Simulation summary

compound; case; method; remark; result
CH₃F(ads) → CH₃(ads) + F(ads) on the Rh(211) surface; -; RPBE//rev-vdW-DF2; -; "activation barrier from the adsorbed reactant 1.18 eV; energy of the transition state relative to the gas-phase reactant 1.24 eV"
the reaction Ru(EtCp)(dmpd)* → Ru(cyclo[C(CHCH3)CHCHCHCH])(dmpd)* + H* on Ru(0001) precovered with 5.0 O per nm²; 1.59 nm² cell, dmpd: 2,4-dimethylpentadienyl; r2SCAN+rVV10//rev-vdW-DF2; "the same calculation in rev-vdW-DF2 missed its lab check on clean surfaces' barriers; the barrier may be too high, as the path starts above the reactants' lowest state"; "activation barrier from the adsorbed reactant 0.73 eV; energy of the transition state less that on the clean surface, both relative to the gas 0.44 eV"
SiH₂I(ads) → SiHI(ads) + H(ads) on the Mo(110) surface; -; r2SCAN+rVV10//rev-vdW-DF2; the same calculation in rev-vdW-DF2 missed its lab check; activation barrier from the adsorbed reactant 0.11 eV
Ir(CH₂CHCH₂)₂(ads) → Ir(CH₂CHCH₂)(CH₂CCH₂)(ads) + H(ads) on the Ir(211) surface; -; rev-vdW-DF2; this method missed its lab check; activation barrier from the adsorbed reactant 0.60 eV
surface decomposition of CH₂NH* to CHNH* + H* on the Al termination of Al₃Ta(110); -; optB88-vdW//rev-vdW-DF2; the same calculation in rev-vdW-DF2 missed its lab check; "activation barrier from the adsorbed reactant 1.03 eV; energy of the transition state relative to the gas-phase reactant -0.55 eV"
reaction SiClOCH(CH2N(CH3)2)(CH3)* → SiOCH(CH2N(CH3)2)(CH3)* + Cl* on Ni/Si-terminated NiSi(010) (axes b < a < c); -; optB88-vdW//rev-vdW-DF2; "the same calculation in rev-vdW-DF2 missed its lab check; the surface itself rearranges"; activation barrier from the adsorbed reactant 0.37 eV
the reaction Si2H6* → SiH3SiH2* + H* on Si-terminated C54-TiSi2(111); -; RPBE//rev-vdW-DF2; the reactant is unbound in this method, so this means little; activation barrier from the adsorbed reactant 0.00 eV
the reaction Ti(CH3CH(CH2)CH3)(N(CH3)2)2Cl* → Ti(N(CH3)2)2Cl* + CH3CH(CH2)CH3* on Al-terminated Al3Ti(110); -; rev-vdW-DF2; this method missed its lab check; activation barrier from the adsorbed reactant 0.55 eV
reaction Ni(tmeda)Cl2* → Ni(CH3N(CH3)CH2CHN(CH3)CH3)Cl2* + H* on Ni-terminated δ-Ni2Si(100) (axes b < a < c); tmeda: tetramethylethylenediamine; r2SCAN+rVV10//rev-vdW-DF2; "the same calculation in rev-vdW-DF2 missed its lab check; may be bound too weakly, as this method favours another spin"; "activation barrier from the adsorbed reactant 0.90 eV; energy of the transition state relative to the gas-phase reactant -1.42 eV"
AlH₂F* dissociation to AlHF* + H* on the IrAl(110) surface exposing both Al and Ir; -; RPBE//rev-vdW-DF2; a bond is so stretched that an adsorbate may be little more than its pieces; activation barrier from the adsorbed reactant 0.11 eV
elementary step MoO₂(HCl)NCl* → MoO₂NCl* + HCl* on the Mo/N termination of β-Mo₂N(001); -; RPBE//rev-vdW-DF2; only an estimate, as no saddle converged; activation barrier from the adsorbed reactant 0.09 eV
dissociation of adsorbed SiClI₃ into SiClI₂* and I* on Si-terminated t-MoSi₂(112) (tetragonal); -; rev-vdW-DF2; "this method missed its lab check; an adsorbate has partly split; the saddle is mainly another motion than the bond's breaking; further bonds break past the saddle"; activation barrier from the adsorbed reactant 0.09 eV
reaction BC* → B* + C* on Al/Rh-terminated RhAl(110); -; optB88-vdW//rev-vdW-DF2; the same calculation in rev-vdW-DF2 missed its lab check; activation barrier from the adsorbed reactant 1.52 eV
the reaction CH2CHCHCHCHCH* → CH2CHCHCCHCH* + H* on Cu(111); -; optB88-vdW//rev-vdW-DF2; the same calculation in rev-vdW-DF2 missed its lab check; activation barrier from the adsorbed reactant 1.28 eV
surface reaction Mo(PF₃)₃_ads → Mo(PF₃)₂_ads + PF₃_ads on Mo₃Si(110), Si termination; -; RPBE//rev-vdW-DF2; -; activation barrier from the adsorbed reactant 1.14 eV
the reaction MoCl* → Mo* + Cl* on Si-terminated Mo5Si3(110); -; RPBE//rev-vdW-DF2; -; activation barrier from the adsorbed reactant 1.59 eV
elementary step CNH* → NH* + C* on NiAl(110) with mixed Al/Ni termination; -; RPBE//rev-vdW-DF2; -; activation barrier from the adsorbed reactant 1.07 eV
reaction HI* → H* + I* on Al-terminated θ-CuAl2(001) precovered with 13.7 O per nm²; 1.46 nm² cell; RPBE//rev-vdW-DF2; "the surface itself rearranges; the layer rearranges into a lower form than its reference; an adsorbed state may be short-lived; the layer has a lower arrangement that the search missed; the barrier may be far too high, as the path may not begin at the reactant's lowest pose; the saddle has no imaginary mode on a rigid slab; counts from the reactant's rearranged layer; the top may be too high, as its layer is in a higher form than the reactant's; may include a further rebuilding of the surface; the saddle is mainly another motion than the bond's breaking; the reactant is unbound in this method, so this means little"; activation barrier from the adsorbed reactant 1.18 eV
HCN* dissociation to CH* + N* on the Al₃Sc(111) surface exposing both Al and Sc; -; r2SCAN+rVV10//rev-vdW-DF2; the same calculation in rev-vdW-DF2 missed its lab check; "activation barrier from the adsorbed reactant 0.62 eV; energy of the transition state relative to the gas-phase reactant -1.32 eV"
CHOH* dissociation into CH* and OH* on the Si/Ti-terminated Ti₅Si₃(0001) surface; -; optB88-vdW//rev-vdW-DF2; "the same calculation in rev-vdW-DF2 missed its lab check; the program warned about an electronic state"; activation barrier from the adsorbed reactant 0.09 eV
the reaction HCN* → CN* + H* on Si-terminated MnP-type RhSi(011) (axes b < a < c); -; RPBE//rev-vdW-DF2; -; "activation barrier from the adsorbed reactant 1.01 eV; energy of the transition state relative to the gas-phase reactant 0.53 eV"
surface reaction H₂(ads) → 2 H(ads) on Si-terminated PtSi(011) (lattice constants b < a < c); -; RPBE//rev-vdW-DF2; -; "activation barrier from the adsorbed reactant 0.50 eV; energy of the transition state relative to the gas-phase reactant 0.51 eV"